crystal; space group; case; method; volume [Å³/atom]
Br4Cl2RhTl2; No. 12; -; DFT (PBEsol); 26.3
CdPb3SSe3; No. 99; (001) biaxial strain, ε = -0.5%; r2SCAN meta-GGA; 27.1